Compound, Symmetry, Case, expt., Theory, Remark, Result
La2Cd2PSbO2, P4mm, "S substituting for O, 1 in 8", -, hybrid DFT (HSE06), -, energy of substitution 3.41 eV
NaO3, Imm2, -, -, TM, -, DOS within ~0.2 eV of EF 0.340 states/eV per atom; average band velocity magnitude at EF 2.214 10⁵ m/s
ZnV2O4, "R3m, #160", -, ZnV2O4 (Fd-3m): ordered moment 0.8 μB (for V), hybrid DFT (HSE06), -, calculated occupied-unoccupied gap 2.186 eV; maximum site-projected spin moment 1.656 μ_B
Ba2Cu2O3, C2/m, "(100) surface, 12.9 Å film", -, DFT (r2SCAN), -, E_vac − E_VBM 3.47 eV
IrNi, "R-3m, #166", -, -, DFT (PBEsol), -, calculated band gap 0.00 eV
Au6In, P4/mmm, "Mg substituting for In, 1 in 4", -, DFT (LDA), "doubtful: the k-mesh, or the interpolation on it, may be too coarse", DOS within ~0.4 eV of EF 0.299 states/eV per atom
Hf3Ni4Si2, P31m, "neutral Hf vacancy, 27-atom cell", -, DFT (r2SCAN), -, average displacement of first-nearest-neighbor atoms away from the defect site -0.051 Å; largest host-atom relaxation distance 0.412 Å
YMoO3, Pnma, -, -, DFT (LDA), not the ground state; doubtful: it includes the strain energy of another functional's geometry, E_f -2.88 eV atom⁻¹
VTe2, P-6m2, "Sb substituting for Te (site 1 of 4), 4.17% Sb", -, rVV10, -, DOS within ~0.4 eV of EF 0.658 states/eV per atom; spin polarisation of the electronic states near the Fermi level -10.52 %; M_tot per cell 11.35 μ_B; maximum site-projected spin moment 1.097 μ_B
Sr2AuZn3, "Imm2, #44", -, -, PET-OMat-S (machine-learned potential), -, volume 25.6 Å³/atom
Y6PdCu5, "Cmmm, #65", "manganese-for-copper substitution (Mn_Cu) (site 2 of 3), 1 out of 15", -, DFT (r2SCAN), -, a-axis length 4.918 Å; cell length b 14.78 Å; c lattice constant 6.956 Å; average distance from the dopant site to its 14 nearest neighbors 3.188 Å; atomic volume change ΔΩ/Ω0 0.799 %
Ga2Al3P5, C2, "(100) surface, 4.3 Å film", -, HSE03, -, calculated band gap 1.56 eV
CdIn4Sb4S, "R3m, #160", -, -, SevenNet-0 (machine-learned potential), -, shear modulus (VRH average) 11.61 GPa; E_VRH 31.49 GPa; c11 52.64 GPa; c12 28.97 GPa; c13 27.34 GPa; c33 56.96 GPa
Al3NP2, "P3m1, #156", "neutral phosphorus on the aluminum site (P_Al) (site 1 of 6), 48-site supercell", -, DFT (PBEsol), doubtful, M_tot per cell 0.315 μ_B; maximum site-projected spin moment 0.051 μ_B
AgCd2GaSe4, "I-42m, #121", "(100) face, 12.0-Å-thick slab", -, hybrid DFT (HSE06), -, EA 4.77 eV
Co2AuSi4, "R-3m, #166", "cadmium-for-gold substitution (Cd_Au), 1 out of 4", -, PET-OMAD-S (machine-learned potential), -, energy of substitution 0.52 eV
Zr2PtGe2, "C2/m, #12", -, -, DFT (r2SCAN), -, volume 18.1 Å³/atom
Ti2V3Si4, "P2_1/c, #14", -, -, HISS, -, DOS within ~0.4 eV of EF 0.326 states/eV per atom
TiCr2, Fd-3m, "Y substituting for Ti, 1 in 8", -, r²SCAN+rVV10, -, energy of substitution 2.48 eV
MgRh3B, "C2, #5", -, -, DFT (r2SCAN), -, DOS within ~0.4 eV of EF 0.626 states/eV per atom
BaNb7O9, "P4/mmm, #123", "gallium-for-niobium substitution (Ga_Nb) (site 3 of 3), 1 out of 14", -, DFT (PBEsol), -, DOS within ~0.4 eV of EF 0.275 states/eV per atom
CaMo6Te6, "P-6, #174", "neutral tellurium self-interstitial (Te_i), 26-site supercell", -, hybrid DFT (HSE06), "doubtful: a hybrid seldom loses a moment, so this one has probably kept a false state from its start", calculated occupied-unoccupied gap 0.000 eV; M_tot per cell 0.001 μ_B; maximum site-projected spin moment 0.734 μ_B
K4AuBr2Cl, "P2/m, #10", -, -, DFT (PBEsol), doubtful, harmonic mean of the directional hole effective masses 1.786 m0
MgPtPdAu, Pmmm, "Cd substituting for Mg, 1 in 8", -, DFT (r2SCAN), -, energy of substitution 1.09 eV